Calculations on a neutral In-on-Au antisite in AuCuIn2Sn4 [P3m1] (32-atom cell) with DFT-HSE06 (remark: doubtful: the cell, or its vacuum, may be too small for this result) yield a near-Fermi-level density of states (DOS, window half-width ≈ 0.4 eV) of 0.371 states/eV per atom.
With PBEsol+DMFT, we obtain for D019 Ir3Mo a largest local d moment surviving at long times in the paramagnet of 0.065 Bohr magnetons and a max. instantaneous d moment of 1.758 Bohr magnetons.